First-principles data

* Zr<sub>2</sub>CAs (P6<sub>3</sub>/mmc): DFT-r2SCAN net magnetic moment μ 0.00 μB/atom